Simulation summary

crystal, symmetry, system, functional, remark, result
"acetic acid adsorbed on AlN(10-10), with one OH on each top Al and one H on each top N", -, "intact molecule, surface coverage 1.08 nm^-2", HSE06-D3//r2SCAN+rVV10, "not checked against measurements; the surface is metastable, as it has a lower form", adsorption energy (negative if bound) -0.86 eV
single N atom adsorbed on Pt(100), -, -, transition-state theory on r2SCAN+rVV10, this method missed its lab check on barriers, rate per path of hopping in the easiest direction (25 °C) 3.1e+07 s⁻¹; rate per path of hopping in the easiest direction (100 °C) 3.9e+08 s⁻¹; rate per path of hopping in the easiest direction (250 °C) 7e+09 s⁻¹; rate per path of hopping in the easiest direction (400 °C) 3.5e+10 s⁻¹
MgCl₂ (101̄4) surface, -, "ligand transfer Cl* + Hacnac → acnac* + HCl (acnac = 4-iminopent-2-en-2-olate), which hands acnac to a top Mg atom (originally bonded to 5 Cl), 1.56 nm² supercell", rev-vdW-DF2//r2SCAN+rVV10, r2SCAN+rVV10 missed its lab check on barriers; the product has a lower form, "overall barrier (largest rise from any state to a later one, desorption included) 1.96 eV"
CHOH adsorbed on Ru(10-15) precovered with 1.2 dmpd per nm², -, "1.69 nm² cell, dmpd: 2,4-dimethylpentadienyl", r2SCAN+rVV10//rev-vdW-DF2, the same calculation in rev-vdW-DF2 missed its lab check on clean surfaces; the clean surface's cell may differ in width, change in adsorption energy from the clean surface (positive if weaker) -0.07 eV
GaN, -, "(In_{Ga}–Be_{Ga}) defect complex, charge 0, spin 1/2, about C1 symmetry, nucleus: N with 4 Ga at 1.95 Å, 2.99 Å from the atom with the most spin", PBEsol on HSE06 geometries, -, isotropic ¹⁴N hyperfine coupling a 3.14 MHz; axial ¹⁴N hyperfine coupling b (A∥ = a + 2b) 2.92 MHz; quadrupole coupling eQVzz/h of ¹⁴N 0.29 MHz; net spin on the atom (in its Voronoi cell) 0.055 electrons
gas-phase formation of Zr(OH)₄ and HCl from Zr(OH)₃Cl and H₂O by protonolysis, -, -, PW6B95-D3(BJ)//ωB97X-D3(BJ), the same calculation in ωB97M-V missed its lab check on activation energies; the saddle lies below the separated products, "activation enthalpy at 298 K (from separated reactants, singlet path) 23.8 kJ/mol"
(101) face of α-cristobalite (SiO₂) bearing 4.9 single silanols (≡Si–OH) per square nanometre, -, "reaction Mg-O-H* + LaCp3 → Mg-O-La(C5H5)2* + CpH (next cycle's ligand exchange; following O-H* + MgCp2 → O-Mg(C5H5)* + CpH and then O-Mg(C5H5)* + H2O → O-Mg(OH)* + CpH; the grafted Mg is bonded to two O and one OH of the surface), cell area 1.63 nm²", r2SCAN+rVV10, the reference surface relaxed to a lower form; the starting fragment isn't quite the equation's, "computed gap of the thin slab with its surface states (before the step) 5.73 eV; computed gap of the thin slab with its surface states (at the transition state) 3.66 eV; computed gap of the thin slab with its surface states (after the step, with any gaseous product gone) 3.89 eV"
H/Si(100)-(2×1) at 1 ML coverage (one H on each dimerized Si), -, "band of the symmetric Si-O stretch of O bonded to C and Si (mixed with the skeletal bend at CH bonded to two C; the lower in wavenumber of 2 such; one mode per cell) at the reacting site after the step Si-H* + SiPh(OMe)3 → Si-SiPh(OMe)2* + MeOH, 1.2 nm² surface cell", rev-vdW-DF2, not checked against measurements; the product may have lower forms, "infrared intensity (per cell, field normal to the surface) 10 km/mol"
amorphous Ga-Zn mixed oxide with a molar Ga-to-Zn ratio of 2:1, -, "Ga atom (bonded to 5 O at 1.86 to 2.09 Å), pristine, quenched model 6", r2SCAN with semicore states, such values missed their lab check; a learned potential made the glass, quadrupole coupling C_Q of ⁷¹Ga 23.7 MHz
amorphous SiO₂ capacitor with Mo(110) electrodes and 1.8 excess O atoms per nm², -, O atom (bonded to 2 Mo at 1.97 to 2.08 Å and 1 La at 2.21 Å; bonded to the added La; 1.3 Å outside the electrode's outer plane) at La on Mo's site (1.6 Å into the amorphous SiO2 from the electrode's outer plane) in a stack, PBEsol ΔSCF on r2SCAN geometries, "atoms' shifts narrowly missed their lab check; one small model of the interface; the stack has a lower, rebuilt form; includes a wider rearrangement of the stack; atoms move off their sites", core-level O 1s binding-energy shift (relative to the same atom without the defect) -0.16 eV; initial-state part of the O 1s shift (relative to the same atom without the defect) -0.36 eV; final-state (screening) part of the O 1s shift (relative to the same atom without the defect) 0.20 eV
monoclinic (P21/c) Hf0.75Zr0.25O2 with Ba on 3.12% of the cation sites and compensating vacancies on 1.56% of the O sites, -, "stress-free, one quasi-random Hf23Zr8BaO63 cell", GGA-PBEsol, not checked against measurements, energy relative to the polar Pca21 phase -41.1 meV per formula unit
amorphous In-Zn oxide (In:Zn = 2:1), -, "O atom (bonded to 3 In and 1 Zn; 2.81 Å from the defect) at interstitial H (charge -1; as a hydroxyl; nearest metals Zn at 2.4 Å, In at 2.5 Å, Zn at 2.8 Å, Zn at 2.8 Å and Zn at 2.9 Å)", r²SCAN, "not checked against measurements; a learned potential made the glass; it may ionize in a larger cell; metals trap two of the electrons, and in HSE06 such forms are almost never as stable as charge +1; includes a lasting rearrangement of the glass; without the cell's charged background, about 0.2 eV higher per unit of positive charge; with the core hole its sign may differ", initial-state O 1s binding-energy shift (relative to its element's mean in the defect-free film) -0.09 eV; initial-state O 1s binding-energy shift (relative to the same atom without the defect) 0.17 eV
an extra H atom in amorphous Cu60Zr40, -, "in one cell, at the most stable site, with nearby atoms Zr 2.03, Zr 2.05, Zr 2.10, Zr 2.10 Å away, without zero-point energy", r²SCAN, this method missed its lab check on diffusion barriers; a learned potential made the glass, "solution energy at the most stable site (per atom, from H2 gas) -0.90 eV"
cubic diamond (C), -, "(Cᵢ–Ge_{C}) defect complex, charge -2, Cs symmetry, local vibrational mode: the 3rd highest of 5 found about its light atoms, mostly of atoms other than the defect's C", r²SCAN, "the defect has a further local mode, which wasn't calculated", "share of the mode's kinetic energy (on a C 1.33 Å from the defect's C) 0.36; share of the mode's kinetic energy (on a nearby C, the highest in share of 4 such) 0.10; share of the mode's kinetic energy (on a nearby C, the 2nd highest in share of 4 such) 0.10; share of the mode's kinetic energy (on a C 1.38 Å from the defect's C) 0.07; share of the mode's kinetic energy (on a nearby C, the 3rd highest in share of 4 such) 0.05; share of the mode's kinetic energy (on a nearby C, the 4th highest in share of 4 such) 0.03"
MgO, Fm-3m, "Sc on Mg's site next to a vacancy of Mg, charge 0, spin 1/2, about Cs symmetry, nucleus: O with 6 Mg at 2.08 to 2.14 Å, 2.94 Å from the atom with the most spin, mean of 2 alike", HSE, "HSE06, which gave the structure, may spread the hole too far", isotropic ¹⁷O hyperfine coupling a -2.13 MHz; axial ¹⁷O hyperfine coupling b (A∥ = a + 2b) -4.94 MHz; quadrupole coupling eQVzz/h of ¹⁷O -0.71 MHz; field-gradient asymmetry η 0.60; net spin on the atom (in its Voronoi cell) 0.027 electrons; net s spin on the atom (in its PAW sphere) 0.001 electrons
wurtzite-phase Ga₀.₆₇Sc₀.₃₃N (0001) layer between two grounded V-terminated VN (111) contacts, -, "8-cation-layer film, minority cations ordered in zigzag chains, rocksalt VN electrodes strained to the film lattice, monodomain", spin-polarized r2SCAN+rVV10 on geometries relaxed without spin, "the same calculation in r2SCAN+rVV10 missed its lab check; an interface reacted; rough, as the potential in the film isn't linear; includes any change in the interface's bonding", change in the electron barrier on polarization switching (pointing away from the electrode minus toward it) -0.04 eV
InP, -, "(V_{P}–N_{P}) defect complex, charge 0, spin 1/2, about C1 symmetry, nucleus: In with 1 N at 2.23 Å and 3 P at 2.58 to 2.59 Å, 3.72 Å from the atom with the most spin", r2SCAN on HSE06 geometries, this charge is never the stable one, net spin on the atom (in its Voronoi cell) 0.017 electrons
CH₃CHOH adsorbed on Rh(111) already carrying 3.0 PF₃ adsorbates per square nanometre, -, supercell area of 1.01 nm², rev-vdW-DF2, -, shortest bond from adsorbate C to surface Rh 2.08 Å; shortest bond from adsorbate O to surface Rh 2.25 Å; longest C-H bond length within the adsorbate 1.11 Å; C-C bond length within the adsorbate 1.51 Å; C-O bond length within the adsorbate 1.46 Å; O-H bond length within the adsorbate 0.98 Å
α-Al₂O₃, -, "(Oᵢ–Ga_{Al}) defect complex, charge +1, spin 1/2, about C1 symmetry, nucleus: Ga with 5 O at 1.82 to 2.07 Å, part of the defect, 2.5 Å from the atom with the most spin", r2SCAN on HSE06 geometries, -, quadrupole coupling eQVzz/h of ⁶⁹Ga 22.8 MHz; net spin on the atom (in its Voronoi cell) -0.002 electrons
O vacancy with added NH near the interface of amorphous Al₂O₃ on amorphous InGaZnO₄, -, "a-Al₂O₃ side of interface 1, d = 0.6 Å", HSE, one site in one model; a lower structure may be missing; the passivant doesn't stay bonded at the defect; its depth differs with its charge; not checked against measurements, binding energy (positive if bound) relative to a free NH radical (Fermi level at mid-gap of amorphous InGaZnO4) 0.98 eV; binding energy (positive if bound) relative to a free NH radical (Fermi level at the CBM of amorphous InGaZnO4) 3.60 eV
amorphous WO3, -, one H2 molecule, PBE0-D3(BJ) on r2SCAN+rVV10 geometries, "not checked against measurements; a learned potential made the glass; its cells are open ones, with large voids; in some cells a lower path may be missing, or a structure isn't fully relaxed, or the top is approximate, as no saddle converged", "barrier to diffusion (highest point of the easiest path through the glass, relative to the lowest site, median over 3 cells) 0.07 eV"
splitting of Al(C₂H₅)₃F* into Al(C₂H₅)₂F* + C₂H₅* on the mixed aluminum/ruthenium-terminated RuAl(110) surface, -, -, optB88-vdW//rev-vdW-DF2, the same calculation in rev-vdW-DF2 missed its lab check; a bond is so stretched that an adsorbate may be little more than its pieces, activation barrier from the adsorbed reactant 0.04 eV
amorphous Si3N4 with 4.3 NH2 and 4.3 NH per nm², -, "etch step (*N)3Si(NH2) + HF(g) + HF(g) → (*N)2SiF(NH2) + *NH + HF(g) (HF breaking the Si-N back bond, with a second HF as the proton's relay), at a site where one Si atom starts bonded to N at 1.73, N at 1.73, N at 1.79, N at 1.79 Å, 1.16 nm² cell", RPBE//r2SCAN+rVV10, "not checked against measurements; a proton is already shared or passed in the adsorbed state; one patch of a glass that a learned potential made; one site of one small amorphous model; the surface is metastable, as it has a lower form", co-adsorption energy of both molecules before reaction (negative if bound) -1.14 eV
clean GaAs(110), -, "surface Ga atom (bonded to 3 As, and to N of the adsorbate; 0.2 Å below the adsorbate-free surface's top heavy atom) beside intact adsorbed HfCp(NMe2)3, areal coverage of 0.74 per square nanometer", r2SCAN ΔSCF on r2SCAN+rVV10 geometries, "its lab check passed, but had no case like this", core-level Ga 2p3/2 binding-energy shift (relative to the substrate's own line) -0.11 eV; initial-state part of the Ga 2p3/2 shift (relative to the substrate's own line) -0.38 eV; final-state (screening) part of the Ga 2p3/2 shift (relative to the substrate's own line) 0.27 eV